Simulation summary

A (110) film of BaZn (about 11 Å thick) was studied in PBEsol, where its near-Fermi-level density of states (DOS, window half-width ≈ 0.2 eV) equals 0.878 states/eV per atom.
Within vdW-DF3-opt1, Ag2Zn2Sn [P4/mbm] is found to have a near-Fermi-level density of states (DOS, window half-width ≈ 0.2 eV) of 0.317 states/eV per atom.
Within PBEsol, hafnium diantimonide (010) [Pnnm] (11.2 Å thick film) is found to have a near-Fermi-level density of states (DOS, window half-width ≈ 0.2 eV) of 0.619 states/eV per atom.
SnSbTe3 [P21/m] was studied in r2SCAN+SOC, where its near-Fermi-level density of states (DOS, window half-width ≈ 0.2 eV) equals 0.456 states/eV per atom.
Nb3Ag2 (110) [I4/mmm] (9.5 Å thick film) was studied in r2SCAN+D3(BJ), where its near-Fermi-level density of states (DOS, window half-width ≈ 0.2 eV) equals 0.651 states/eV per atom.
Within r2SCAN+D3(BJ)-ATM+SOC, Ti5TaN6 (010) [C2/m] (9.0 Å thick film) is found to have a near-Fermi-level density of states (DOS, window half-width ≈ 0.2 eV) of 0.384 states/eV per atom.
Within MS1, the (10-11) surface of YAlSi2 [P-3m1] (16.9 Å film) is found to have a near-Fermi-level density of states (DOS, window half-width ≈ 0.2 eV) of 0.300 states/eV per atom.
Within r²SCAN, the (001) surface of Fe3Co2Ni7 [C2] (18.1 Å film) is found to have a near-Fermi-level density of states (DOS, window half-width ≈ 0.2 eV) of 0.604 states/eV per atom and a max. atomic spin moment ms of 3.148 μB.
HfZrMoZn (110) [P4mm] (11.9 Å thick film) was studied in WC, where its near-Fermi-level density of states (DOS, window half-width ≈ 0.2 eV) equals 1.030 states/eV per atom.
Within HSE06, the (10-10) surface of Ru5Co [R32] (8.0 Å film) is found to have a near-Fermi-level density of states (DOS, window half-width ≈ 0.2 eV) of 0.549 states/eV per atom, a spin polarization around the Fermi energy of 4.97 % and a max. atomic spin moment ms of 2.347 μB.
Within WC, Ba4LaO5 (100) [I4] (8.5 Å thick film) is found to have a near-Fermi-level density of states (DOS, window half-width ≈ 0.2 eV) of 0.281 states/eV per atom.
Ti2VSi6 (001) [C222] (6.5 Å thick film) was studied in HSE06, where its near-Fermi-level density of states (DOS, window half-width ≈ 0.2 eV) equals 0.661 states/eV per atom.
Within r2SCAN+SOC, MgV2Ir3 [P4/mmm] is found to have a near-Fermi-level density of states (DOS, window half-width ≈ 0.2 eV) of 0.905 states/eV per atom.
A (110) slab of WRu3Al2 (thickness ≈ 8 Å, indexed as {110} in the underlying cubic cell, Ni substituted for the outermost Al) was studied in HISS, where its near-Fermi-level density of states (DOS, window half-width ≈ 0.2 eV) equals 0.460 states/eV per atom.
Within LDA, Ag4CuS2 (0001) [R-3m] (7.1 Å thick film) is found to have a near-Fermi-level density of states (DOS, window half-width ≈ 0.2 eV) of 0.461 states/eV per atom.
The (101) surface of Ag3Cu7 [P4/mmm] (11.2 Å film) was studied in optPBE-vdW, where its near-Fermi-level density of states (DOS, window half-width ≈ 0.2 eV) equals 0.266 states/eV per atom.